| crystal | symmetry | method | remark | result |
|---|---|---|---|---|
| Sc3BO6 | Pnma | G0W0 with the Bethe-Salpeter equation (from r2SCAN) | estimated for the indirect exciton, with the direct one at 6.17 eV | calculated G0W0+BSE optical gap 5.97 eV |
| CdIn2GeN4 | Pmn21 | G0W0 with the Wannier-Mott model (from r2SCAN) | with the binding by the Wannier-Mott model | calculated G0W0+BSE optical gap 1.35 eV; G0W0-BSE energy of the first direct exciton 1.35 eV |
| KMgSb | P4/nmm | G0W0 with the Wannier-Mott model (from r2SCAN) | with the binding by the Wannier-Mott model | calculated G0W0+BSE optical gap 2.31 eV |
| Mg2HgZnS4 | Pmn21 | G0W0 with the Wannier-Mott model (from r2SCAN) | with the binding by the Wannier-Mott model | calculated G0W0+BSE optical gap 3.26 eV; G0W0-BSE energy of the first direct exciton 3.26 eV |